Computed values

crystal; case; theory; remark; result
transfer of one chlorine atom from Al(CH₃)₂Cl* to the surface, leaving Al(CH₃)₂*, on NiAl(110) (Al/Ni-terminated, 7.5 preadsorbed CH₃/nm²); periodic surface cell of 0.94 square nanometres; rev-vdW-DF2; "this method missed its lab check on clean surfaces' barriers; the layer has a lower arrangement that the search missed; the barrier may be far too high, as the path may not begin at the reactant's lowest pose; the layer rearranges into a higher form than its reference, and a lower one may exist; any barrier to entering the layer is left out"; energy of the transition state relative to the gas-phase reactant 0.24 eV
layered hexagonal (held flat) ZnO with Sn on 4.17% of the cation sites and compensating vacancies on 4.17% of the cation sites; stress-free, one quasi-random Zn44Sn2O48 cell; r2SCAN+rVV10; -; "mean Bader charge of Zn 1.31 e; mean Bader charge of Sn 2.46 e; mean Bader charge of O -1.30 e"